Computed values

crystal & symmetry & functional & result \\
\hline
LaMn$_2$SiN & Cmcm & r2SCAN shifted to the HSE06 gap & refractive index at long wavelengths 5.69; electronic permittivity 32.4; refractive index at 589 nm 3.28; birefringence at long wavelengths 1.727; birefringence at 589 nm 1.395; onset of direct absorption at 1 per μm 0.18 eV \\
Pd$_5$Bi$_6$ & Immm & DFT (r2SCAN) & reflectance (450 nm) 52 %; reflectance (550 nm) 56 %; reflectance (633 nm) 64 %; reflectance (650 nm) 65 % \\